DFT results

tetragonal Au1 Cu8(100) surface in I4/mmm (slab thickness = 11.6 Å) was studied in r2SCAN, where its E_surf equals 1.7 J m-2. orthorhombic K1 O6 Ru2 Sc1(100) surface in Imm2 (slab thickness = 8.4 Å) was studied in r2SCAN, where its E_surf equals 1.2 J m-2.